Computed values

sodalite-type magnesium oxide, -3% (001) biaxial strain | rigid-ion Morse (force field) | strain energy per atom: 15.68 meV atom⁻¹ | mean biaxial stress (tension positive): -5.731 GPa
rhombohedral SnSi₆C₇ [R3m, #160], -2.25% axial strain in the [0001] direction | PET-MAD-S 1.6+D3(BJ) (machine-learned potential) | strain energy per atom: 8.543 meV atom⁻¹ | stress along the uniaxial loading direction (positive for tension): -11.14 GPa